| Crystal | Space group | Case | Functional | Ratio of κph along the most conductive direction to that along the least conductive (300 K, Boltzmann equation, r²SCAN+U) | Average phonon linewidth-to-frequency ratio at room temperature from the Boltzmann transport equation with r2SCAN+U [%] | off-diagonal share of the phonon thermal conductivity at room temperature in an r2SCAN+U BTE calculation [%] |
|---|---|---|---|---|---|---|
| tetragonal MnF4 | I41/a, No. 88 | temperature: 300 | Boltzmann equation in r2SCAN+U | 3.41 | 2.1 | 16 |
| Mn2F5 | P-1 | temperature: 300 | Boltzmann equation in r2SCAN+U | 2.67 | 7.6 | 37 |